DFT-r2SCAN predicts that rhombohedral Fe6ZnAlC2 in R-3m has a highest vibration at Γ, without the longitudinal shift of 729 cm⁻¹.

DFT-r2SCAN predicts that orthorhombic Ca2La4Ni3N6 in Immm has a highest vibration at Γ, without the longitudinal shift of 634 cm⁻¹.

r²SCAN+U predicts that Sr2LuMn2FeO9 in P-3c1 has a highest vibration at Γ, without the longitudinal shift of 712 cm⁻¹.

DFT-r2SCAN gives tetragonal Co2Ga3 in I4/mmm a highest vibration at Γ, without the longitudinal shift of 289 cm⁻¹.

DFT-r2SCAN gives hexagonal TiMn2 in P63/mmc a highest vibration at Γ, without the longitudinal shift of 373 cm⁻¹.